Calculated properties

| Formula | Symmetry | Functional | Result |
|---|---|---|---|
| KAgF4 | I4/mcm | DD-r2SCANH with spin-orbit coupling | minimum direct energy gap less the fundamental gap with the dielectric-dependent hybrid DD-r²SCANH 0.16 eV |
| Lu(NO2)Cl2 | P-1 | rev-vdW-DF2 | ρ 4.02 g cm⁻³; formation energy with respect to competing phases 111 meV atom⁻¹ |